First-principles data

Task: estimate the r²SCAN ΔSCF on r²SCAN+rVV10 geometries result for a surface Zn atom (bonded to 3 O, and to O of the adsorbate; 2.7 Å below the adsorbate-free surface's top heavy atom) beside intact adsorbed H2O2 on clean amorphous InGaZnO4 (surface coverage 0.86 nm⁻²) (remark: its lab check passed, but had no case like this; one small patch, and a learned potential made the glass; its calibration, in a metal, may not carry over; at best metastable, as a reacted form is lower).
Answer: Zn 2p3/2 core-electron binding energy (CEBE) from the adsorbate-free substrate's vacuum level on a scale anchored to one measured line 1027.26 eV